[PBEsol (partly with r2SCAN force constants) + T-matrix and Boltzmann transport] cubic diamond (C), arsenic at an interstitial site, q = +2, 1 unpaired spin, defect density 1e20 cm⁻³, without phonon-carrier scattering (remark: the same calculation in r2SCAN missed its lab check on dopants that give free carriers; leaves out scattering by the defect's spin or reorientation; from a small supercell, whose images affect the defect strongly): reduction of the lattice thermal conductivity at 300 K = 83 %, added thermal resistivity at 300 K = 2.1 m K/kW
[PBEsol (partly with r2SCAN force constants) + T-matrix and Boltzmann transport] zinc-blende GeSi (F-43m), interstitial F, ordered model, charge -1, no free-carrier scattering, 1e20 defects/cm³ (remark: the same calculation in r2SCAN missed its lab check on dopants that give free carriers; the real, disordered material conducts heat much less well): reduction of the lattice thermal conductivity at 300 K = 33 %, added thermal resistivity at 300 K = 4.4 m K/kW
[HSE06 (partly with r2SCAN force constants) + T-matrix and Boltzmann transport] BN (F-43m), Si on N's site, charge -1, no free-carrier scattering, 1e20 defects/cm³ (remark: the same calculation in r2SCAN missed its lab check on dopants that give free carriers; the defect's scattering is probably a little low): reduction of the lattice thermal conductivity at 300 K = 43 %, added thermal resistivity at 300 K = 0.82 m K/kW
[HSE06 (partly with r2SCAN force constants) + T-matrix and Boltzmann transport] 3C-SiC, phosphorus incorporated on the silicon sublattice, defects of charge +1 at 1 × 10²⁰ cm⁻³, no scattering by free electrons or holes (remark: the same calculation in r2SCAN missed its lab check on dopants that give free carriers; the defect's scattering is probably a little low): reduction of the lattice thermal conductivity at 300 K = 5.2 %, added thermal resistivity at 300 K = 0.10 m K/kW